r2SCAN+rVV10 gives glassy (Bi2O3)0.279(Al2O3)0.15(WO3)0.143(TeO2)0.429 (remark: a learned potential made the glass) a specific heat capacity in the harmonic approximation at 500 K of 0.362 J/g·K and a specific heat capacity in the harmonic approximation at 600 K of 0.374 J/g·K.
r2SCAN+rVV10 gives glassy (ZrO2)0.746(SiO2)0.218(Al2O3)0.036 (remark: a learned potential made the glass) a specific heat capacity in the harmonic approximation at 100 K of 0.188 J/g·K, a specific heat capacity in the harmonic approximation at 150 K of 0.299 J/g·K, a specific heat capacity in the harmonic approximation at 200 K of 0.387 J/g·K, a specific heat capacity in the harmonic approximation at 250 K of 0.454 J/g·K, a specific heat capacity in the harmonic approximation at 300 K of 0.504 J/g·K and a specific heat capacity in the harmonic approximation at 400 K of 0.571 J/g·K.
r2SCAN+rVV10 predicts that glassy Ga12Sb50Te38 (remark: a learned potential made the glass) has a specific heat capacity in the harmonic approximation at 100 K of 0.173 J/g·K, a specific heat capacity in the harmonic approximation at 150 K of 0.192 J/g·K, a specific heat capacity in the harmonic approximation at 200 K of 0.200 J/g·K, a specific heat capacity in the harmonic approximation at 250 K of 0.204 J/g·K, a specific heat capacity in the harmonic approximation at 300 K of 0.207 J/g·K and a specific heat capacity in the harmonic approximation at 400 K of 0.209 J/g·K.
r2SCAN+rVV10 gives glassy (ZnO)0.46(SnO2)0.23(GeO2)0.17(WO3)0.14 (remark: a learned potential made the glass) a specific heat capacity in the harmonic approximation at 100 K of 0.188 J/g·K, a specific heat capacity in the harmonic approximation at 150 K of 0.270 J/g·K, a specific heat capacity in the harmonic approximation at 200 K of 0.331 J/g·K, a specific heat capacity in the harmonic approximation at 250 K of 0.377 J/g·K, a specific heat capacity in the harmonic approximation at 300 K of 0.412 J/g·K and a specific heat capacity in the harmonic approximation at 400 K of 0.458 J/g·K.
r2SCAN+rVV10 gives glassy (Al2O3)0.342(CaO)0.658 (remark: a learned potential made the glass) a specific heat capacity in the harmonic approximation at 100 K of 0.288 J/g·K, a specific heat capacity in the harmonic approximation at 150 K of 0.453 J/g·K, a specific heat capacity in the harmonic approximation at 200 K of 0.582 J/g·K, a specific heat capacity in the harmonic approximation at 250 K of 0.681 J/g·K, a specific heat capacity in the harmonic approximation at 300 K of 0.756 J/g·K and a specific heat capacity in the harmonic approximation at 400 K of 0.856 J/g·K.
r2SCAN+rVV10 predicts that amorphous Ga24Sb18Se58 (remark: a learned potential made the glass) has a specific heat capacity in the harmonic approximation at 500 K of 0.290 J/g·K and a specific heat capacity in the harmonic approximation at 600 K of 0.292 J/g·K.
r2SCAN+rVV10 gives glassy Ge26Sb17Se57 (remark: a learned potential made the glass) a specific heat capacity in the harmonic approximation at 500 K of 0.290 J/g·K and a specific heat capacity in the harmonic approximation at 600 K of 0.291 J/g·K.
r2SCAN+rVV10 predicts that amorphous Hf63Al37 oxide (remark: a learned potential made the glass) has a specific heat capacity in the harmonic approximation at 500 K of 0.405 J/g·K and a specific heat capacity in the harmonic approximation at 600 K of 0.421 J/g·K.
r2SCAN+rVV10 predicts that glassy Ge20P10Se70 (at.%) (remark: a learned potential made the glass) has a specific heat capacity in the harmonic approximation at 500 K of 0.333 J/g·K and a specific heat capacity in the harmonic approximation at 600 K of 0.336 J/g·K.
r2SCAN+rVV10 predicts that glassy Si10C90 (at.%, density 3.235 g/cm³) (remark: a learned potential made the glass) has a specific heat capacity in the harmonic approximation at 500 K of 1.14 J/g·K and a specific heat capacity in the harmonic approximation at 600 K of 1.30 J/g·K.
r2SCAN+rVV10 predicts that amorphous Al52B48 oxynitride with 49% N (remark: a learned potential made the glass) has a specific heat capacity in the harmonic approximation at 100 K of 0.220 J/g·K, a specific heat capacity in the harmonic approximation at 150 K of 0.390 J/g·K, a specific heat capacity in the harmonic approximation at 200 K of 0.550 J/g·K, a specific heat capacity in the harmonic approximation at 250 K of 0.690 J/g·K, a specific heat capacity in the harmonic approximation at 300 K of 0.809 J/g·K and a specific heat capacity in the harmonic approximation at 400 K of 0.991 J/g·K.
r2SCAN+rVV10 predicts that amorphous La56Hf44 oxynitride with 13% N (remark: a learned potential made the glass) has a specific heat capacity in the harmonic approximation at 500 K of 0.330 J/g·K and a specific heat capacity in the harmonic approximation at 600 K of 0.339 J/g·K.